First-principles data

Formula; Space group; System; Functional; Remark; A_iso(¹³C) [MHz]; Dipolar ¹³C hyperfine coupling constant T (A∥ = a_iso + 2T) [MHz]; N↑ − N↓ in the atom's Voronoi cell [electrons]
carbon; #227; NV center, charge 0, spin 1/2, about Cs symmetry, nucleus: C with 4 C at 1.54 to 1.56 Å, 2.43 Å from the atom with the most spin, mean of 2 alike; DD-PBE0 on HSE06 geometries; may be spin-contaminated; 30.5; 4.63; 0.035